BP(110) (F-43m) covered by ZrMo2(110) (Fd-3m) by r2SCAN+rVV10 with HSE06 band edges (remark: this method failed a lab check: a barrier's change between two metals on one substrate) -> n-type barrier height 0.73 eV, p-type barrier height 1.22 eV
GaN with an a-Nb0.5Ti0.5O1.37N0.59 overlayer by r2SCAN with hybrid band edges (remark: a learned potential made the glass; this method failed a lab check: barrier for electrons) -> conduction-edge offset (barrier for electrons) 0.071 eV
CuAlO2(01-12) (R-3m) covered by ZrAl3(001) (I4/mmm) by r2SCAN+rVV10 with HSE06 band edges (remark: this method failed a lab check: a barrier's change between two metals on one substrate) -> n-type barrier height 1.59 eV, p-type barrier height 1.91 eV
MgTe2O5(001) (Pbcn) covered by AcH2(110) (Fm-3m) by r2SCAN+rVV10 with HSE06 band edges (remark: this method failed a lab check: a barrier's change between two metals on one substrate) -> n-type barrier height 1.59 eV, p-type barrier height 1.68 eV